Simulation summary

A sheet of W2S3Te (space group Cm) (1 layer) was studied in HISS, where its calculated band-gap energy equals 2.16 eV.
Ga6PSb2As3 (space group P1) was studied in PBE0-1/3, where its calculated band-gap energy equals 2.25 eV.
Ta2PtGe2 (space group C2/m) was studied in DFT-HSE06, where its calculated band-gap energy equals 0.00 eV.
The (10-10) surface of Sc4AgZn2Al (space group R-3m) (5.5 Å film) was studied in DFT-HSE06, where its calculated band-gap energy equals 0.00 eV.